DFT results

When cleavage through a sheet of W on Ti sites in the (100) plane of TiN (Fm-3m) (2.79 W per nm² or 1 per 4 primitive cells of the plane, neutral cell, cut between atomic planes 2.12 Å apart, with Ti and N outermost on both sides) is calculated with RPBE on rescaled r2SCAN geometries (remark: not checked against measurements), the rigid ΔW_sep per W atom (doped minus pure crystal) is 0.17 eV, the maximum traction under rigid separation (estimated at the r2SCAN peak-traction opening) is 28.8 GPa and the relative shift of the maximum traction from the pure-crystal value, estimated at the opening of maximum traction in r2SCAN is 6.8 %.